At the PET-OMat-S (machine-learned potential) level, Al5Ru4Ge in Cmmm, #65 shows an average volume per atom of 13.9 Å^3/atom. According to PET-OMat-S (machine-learned potential), Ir2RhTe6 in C2/m, #12 has an average volume per atom of 24.7 Å^3/atom.